DFT results

Compound	Symmetry	Theory	Bulk elastic modulus [GPa]
monoclinic Hg₆Cd₂Se₃STe₄	Pm	Stillinger-Weber (force field)	47